Computed values

formula & symmetry & method & result \\
\hline
MoY$_{2}$C$_{2}$ & No. 136 & r²SCAN & minimum Mo–C interatomic distance 2.09 Å; minimum Y–C interatomic distance 2.43 Å \\
TaNbVMo & Imm2 & r²SCAN & minimum V–Mo interatomic distance 2.66 Å; minimum Nb–Mo interatomic distance 2.73 Å; minimum Ta–Mo interatomic distance 2.76 Å \\